{"compound": "(210) Cd6GeO8 surface", "space_group": "Fm-3m", "method": "r2SCAN", "γ_surf [J m⁻²]": 1.09}
{"compound": "LaTeF", "space_group": "P63/mmc", "system": "(10-10) surface", "method": "r2SCAN", "γ_surf [J m⁻²]": 0.48}
{"compound": "(10-11) Nb13Pd3 surface", "space_group": "R-3m", "method": "r2SCAN", "γ_surf [J m⁻²]": 2.42}
{"compound": "Ti4MoTe4", "space_group": "I4/m", "system": "(120) surface", "method": "r²SCAN+rVV10", "γ_surf [J m⁻²]": 0.53}
{"compound": "(10-12) Hf3ZrN4 surface", "space_group": "P63/mmc", "method": "r2SCAN", "γ_surf [J m⁻²]": 2.09}
{"compound": "(100) P2Te3O11 surface", "space_group": "P21/c", "method": "r2SCAN", "γ_surf [J m⁻²]": 0.46}
{"compound": "(111) Sr4Nb5O15 surface", "space_group": "C2/m", "method": "r2SCAN", "γ_surf [J m⁻²]": 1.16}
{"compound": "(111) NdPt3B surface", "space_group": "P4mm", "method": "r2SCAN", "γ_surf [J m⁻²]": 1.35}
{"compound": "Mg4Au2In5", "space_group": "P2/m", "system": "(10-1) surface", "method": "r2SCAN", "γ_surf [J m⁻²]": 0.61}
{"compound": "(10-17) BiSb3Se6 surface", "space_group": "R3m", "method": "r²SCAN+rVV10", "γ_surf [J m⁻²]": 0.39}
{"compound": "(100) BaCaSn surface", "space_group": "Pnma", "method": "r2SCAN", "γ_surf [J m⁻²]": 0.57}
{"compound": "(10-12) YGa2 surface", "space_group": "P6/mmm", "method": "r2SCAN", "γ_surf [J m⁻²]": 1.39}